Calculated properties

| compound | space group | theory | theoretical band gap [eV] |
|---|---|---|---|
| Al3B3As4Sb2 | P3m1 | AM05 | 0.0 |
| InCoF6 | R-3, #148 | PBEsol+DMFT | 4.7 |